## rhodonite (MnSiO3) in P-1, (1-11) surface, ending in O (out of MnO2) over Mn (out of MnSiO2), O (out of MnO), Mn (out of MnO), SiO2 (out of MnSiO2), O, MnO (out of MnO2) and MnSiO
r2SCAN+U results
occupied surface-state energy relative to the VBM: 0.11 eV
average surface stress (f$_{xx}$ + f$_{yy}$)/2 (positive in tension): 0.3 N/m

## X1-yttrium oxyorthosilicate, phosphorus on the silicon site
HSE results
transition level (+1/−1) above E$_v$: 5.11 eV
transition level (+1/−1) below E$_c$: 1.41 eV

## Sr6ScCr(BO3)6 in R-3, Sr migration by the vacancy mechanism, charge: 2, path: the easiest
r2SCAN+U on a learned potential's paths results
E$_{mig}$: 1.84 eV

## BaAgSn$_3$ in I4mm, (112)-oriented surface, top layer Ag, then BaSn$_2$
r²SCAN results
WF: 3.67 eV

## xenotime-type scandium orthoarsenate, manganese on the scandium site
r2SCAN with HSE06 band edges results
remark: further charges may be stable
full width at half maximum of the emission band at 300 K for electron capture at charge 0: 0.70 eV

## rutile tin(IV) oxide in P4$_2$/mnm, interstitial lithium atom
HSE results
donor level (+1/0) above E$_v$: 2.82 eV
donor level (+1/0) below E$_c$: 0.03 eV

## Sr$_2$InTaO$_6$ in C2/m, antisite indium on the strontium sublattice
r2SCAN with HSE06 band edges results
E$_{ZPL}$ (hole capture, initial charge -1): 3.01 eV
lattice relaxation energy for hole capture by the -1 charge state: 1.34 eV
average phonon energy for hole capture in charge state -1: 35 meV
lower bound on the Huang–Rhys factor S for hole capture in charge state -1: 38.0
classical activation barrier to radiationless hole capture at a centre of charge -1: 0.52 eV
emission maximum assuming radiative hole capture by a center of charge -1: 1.67 eV

## CuSeO$_4$·5H$_2$O in P$\bar{1}$, (01$\bar{1}$)-oriented surface, top layer O (out of O$_2$H), then H, OH, OH (out of O$_2$H) and OH
r2SCAN+rVV10 results
surface energy γ: 0.31 J m-2

## InGaZnO$_4$ (indium gallium zinc oxide) in P2/m, tin on the indium site adjacent to the indium vacancy, compositionally ordered alloy
PBE0 results
double acceptor level (−1/−2) above E$_v$: 1.61 eV

## Hf$_2$Au in I4/mmm, (101)-oriented surface, top layer half a plane of Au, then Hf
r²SCAN results
outward displacement of the outermost Au atoms relative to the slab centre: -0.14 Å

## baddeleyite (zirconium(IV) oxide), germanium on the zirconium site adjacent to the oxygen self-interstitial
HSE results
total spin moment for q = +2: 0 μB
total spin moment for q = +1: 1 μB
total spin moment for q = 0: 0 μB
total spin moment for q = -2: 0 μB
total spin moment for q = -4: 0 μB

## Cd$_2$TeS in I$\bar{4}$2d, (102)-oriented surface, top layer Cd, then Cd$_2$Te$_2$S$_2$
r2SCAN+rVV10 results
average surface stress (f$_{xx}$ + f$_{yy}$)/2 (positive in tension): 0.2 N/m

## MnIrO6 in C2
HSE results
calculated band gap energy E$_g$ of the free-standing monolayer: 1.66 eV

## wurtzite aluminium nitride, interstitial hydrogen atom adjacent to the nitrogen self-interstitial
r²SCAN results
double donor level (+2/+1) above E$_v$: -0.09 eV
donor level (+1/0) above E$_v$: 1.37 eV
transition level (0/−2) above E$_v$: 3.77 eV

## orthorhombic MgGeN2 in Pna21, self-trapped electron
r²SCAN results
remark: no self-trapped carrier was found
polaron self-trapping energy: 0.00 eV

## CsN$_3$O$_4$ (caesium dinitramide) in Pca2$_1$, (010)-oriented surface, top layer Cs, then O, O and N, from the bulk band edges
HSE results
valence band maximum below the vacuum level: 6.94 eV